DFT results

We ran DFT (r2SCAN) on Sr2CuGa (P21/m, No. 11) and found that its CIELAB lightness L* is 74, its CIELAB a* (+ red, − green) is 9, its colour coordinate b* is 7 and its metric chroma C*ab is 12.